Computed values

| Formula | Symmetry | Theory | Remark | Maximum zone-center phonon frequency (no LO-TO splitting) [cm^-1] |
|---|---|---|---|---|
| TaHf2O5N | P21/c | HSE06 | without LO-TO splitting | 819 |
| ZnBa3O4 | R-3c | r²SCAN | without LO-TO splitting | 579 |
| monoclinic WO3 | P21/c | r²SCAN | without LO-TO splitting | 1075 |
| TaHfYO6 | P212121 | HSE06 | without LO-TO splitting | 859 |
| Hf2Sc2O7 | C2221 | HSE06 | without LO-TO splitting | 852 |
| Ti5Sc2O13 | Cmcm | r²SCAN | without LO-TO splitting | 836 |
| ZrMgGd2O6 | P21/c | HSE06 | without LO-TO splitting | 685 |
| Al2YLuO6 | Pmn21 | r²SCAN | without LO-TO splitting | 734 |
| Gd2MoO6 | C2/c | r²SCAN | without LO-TO splitting | 867 |
| NdPrF6 | P321 | r²SCAN | without LO-TO splitting | 457 |
| HfCa2GeO6 | P21/c | HSE06 | without LO-TO splitting | 815 |
| HfGeO4 | I41md | r²SCAN | without LO-TO splitting | 846 |